First-principles data

a-In–Ga–Zn–O with cation ratio In:Ga:Zn = 4:1:1, In atom (bonded to 5 O; 3.08 Å from the defect) at an O vacancy holding one H (charge -1; as H on metal; the missing O was bonded to 3 In; nearest metals In at 2.0 Å, In at 2.1 Å, In at 2.3 Å, In at 3.1 Å and In at 3.3 Å)
functional: HSE06 on r2SCAN geometries
remark: such values missed their lab check, which had only other elements; a learned potential made the glass; metals trap two of the electrons, and in HSE06 such forms are almost never as stable as charge +1; includes a lasting rearrangement of the glass
¹¹⁵In NQCC (C_Q): 234 MHz

β-Si<sub>3</sub>N<sub>4</sub>, Si-site B (BSi), neutral defect, S = 1/2, concentration 1 × 10²⁰ cm⁻³, directionally averaged
functional: PBEsol (partly with r2SCAN force constants) + T-matrix and Boltzmann transport
remark: the same calculation in r2SCAN missed its lab check; leaves out scattering by the defect's spin or reorientation; this method makes the pure crystal's conductivity far too high; a defect's relative effect may be much too large; sensitive to a small gap between the defect's levels
suppression of the phonon thermal conductivity at 300 K: 26 %

Si, Pt–Se defect pair (PtSi–SeSi), charge 0, spin 1, about C3v symmetry, nucleus: Pt with 3 Si at 2.31 to 2.32 Å and 1 Se at 2.50 Å, part of the defect and with the most spin
functional: PBEsol on HSE06 geometries
remark: transition-metal guests' couplings missed their lab check; the ground state is unsure; a mean over unlike nuclei or directions; not a gapped ground state in this method; sensitive to the k-mesh; much of the isotropic part may be the PAW potential's error; rough, as it's sensitive to the k-mesh; the orbital term is left out, and may be large
isotropic ¹⁹⁵Pt hyperfine coupling constant A<sub>iso</sub>: -58.0 MHz

clean W(110), band of the in-plane vibration of H bonded to three W (the lower in wavenumber of 2 such; one mode per cell) at the reacting site after the step EtSH → SEt* + H* (EtSH dissociates at a bond to H), A<sub>cell</sub> = 1.1 nm²
functional: rev-vdW-DF2
remark: such values missed their lab check in r2SCAN+rVV10; the product may have lower forms
harmonic vibrational wavenumber ν̃: 689 cm-1